Simulation summary

Cu2GaAlO4 (space group P-3m1), +2% biaxial strain in the (0001) plane by r2SCAN => lowest zone-center optical phonon frequency (negative if imaginary) 62.31 cm^-1
trigonal ordered Ge$_{0.875}$Si$_{0.125}$ (space group P3m1), uniaxial strain ε = -2.25% along [11-20] by PET-OMAD-S (machine-learned potential) => lowest zone-center optical phonon frequency (negative if imaginary) 48.78 cm^-1
hexagonal PI$_3$ (phosphorus(III) iodide) (space group P6$_3$) by LDA => lowest zone-center optical phonon frequency (negative if imaginary) 36.01 cm^-1
L12 NiPt$_3$ by EAM (force field) (remark: not the ground state) => lowest zone-center optical phonon frequency (negative if imaginary) 105.8 cm^-1
rhombohedral C$_2$SiTi (space group R3m), ε$_{biax}$ = +1.5% in the (0001) plane, all other strains zero by PBEsol => lowest zone-center optical phonon frequency (negative if imaginary) 172.3 cm^-1
Mg2SiO4 (space group Fd-3m) by PBE+D3(BJ) => lowest zone-center optical phonon frequency (negative if imaginary) 209.1 cm^-1
trigonal B$_2$GaN$_2$P (space group P3m1), P = 5 GPa by PET-OMat-S (machine-learned potential) => lowest zone-center optical phonon frequency (negative if imaginary) 115.4 cm^-1
rhombohedral ordered AlP$_{0.5}$As$_{0.5}$ (space group R3m), ε$_{biax}$ = +3% in the (0001) plane by PBEsol => lowest zone-center optical phonon frequency (negative if imaginary) 87.76 cm^-1, average electronic part of the relative permittivity 9.139
trigonal HSi (space group P-3m1), ε$_{biax}$ = -3% in the (0001) plane, all other strains zero by PET-MAD-S 1.6+D3(BJ) (machine-learned potential) => lowest zone-center optical phonon frequency (negative if imaginary) 416.6 cm^-1
Cd2STe (space group P-4m2), +1.5% biaxial strain in the (110) plane by Stillinger-Weber (force field) => lowest zone-center optical phonon frequency (negative if imaginary) 100.1 cm^-1
tetragonal CuMg$_2$S$_4$Zn (space group P4mm) by PET-OMAD-S (machine-learned potential) => lowest zone-center optical phonon frequency (negative if imaginary) 60.60 cm^-1
trigonal ordered Ge$_{0.75}$Sn$_{0.25}$ (space group P3m1) by PBEsol => lowest zone-center optical phonon frequency (negative if imaginary) 36.98 cm^-1
wurtzite gallium monoarsenide, under uniaxial strain of -2.25% in the [11-20] direction, other dimensions fixed by PET-MAD-S 1.6 (machine-learned potential) => lowest zone-center optical phonon frequency (negative if imaginary) 64.00 cm^-1
double perovskite Ba$_2$MoNiO$_6$ by SevenNet-0 (machine-learned potential) (remark: not the ground state) => lowest zone-center optical phonon frequency (negative if imaginary) 103.3 cm^-1
rhombohedral AlS$_3$Y (space group R32) by MACE-MPA-0+D3(BJ) (machine-learned potential) => lowest zone-center optical phonon frequency (negative if imaginary) 97.57 cm^-1
Al4P2AsSb (space group P-42m) by r2SCAN => lowest zone-center optical phonon frequency (negative if imaginary) 97.43 cm^-1
zinc blende germanium carbide (space group F-43m), uniaxial strain ε = +1.2% along [111] by PET-OMAD-S (machine-learned potential) => lowest zone-center optical phonon frequency (negative if imaginary) 640.9 cm^-1
trigonal AsCd$_2$Cl (space group P3m1) by PW91 => lowest zone-center optical phonon frequency (negative if imaginary) 28.24 cm^-1
monoclinic Co$_2$OTe (space group P2$_1$/m) by SevenNet-0 (machine-learned potential) (remark: doubtful) => lowest zone-center optical phonon frequency (negative if imaginary) -74.45 cm^-1
Ca3SiSe (space group Imma), -1% biaxial strain in the (001) plane by PBEsol => lowest zone-center optical phonon frequency (negative if imaginary) -66.59 cm^-1
orthorhombic Al$_7$PtTi$_4$ (space group Pmmm) by PET-OMat-S (machine-learned potential) => lowest zone-center optical phonon frequency (negative if imaginary) 71.31 cm^-1
trigonal AsBi$_5$Se$_4$Te$_5$ (space group P3m1) by GFN1-xTB (tight binding) => lowest zone-center optical phonon frequency (negative if imaginary) -56.36 cm^-1
HfSSe, 2D sheet, +1.5% in-plane biaxial strain by PET-MAD-S 1.6 (machine-learned potential) => lowest zone-center optical phonon frequency (negative if imaginary) 114.5 cm^-1
Ga3AlAs4 (space group P3m1) by SevenNet-0+D3(BJ) (machine-learned potential) => lowest zone-center optical phonon frequency (negative if imaginary) 47.40 cm^-1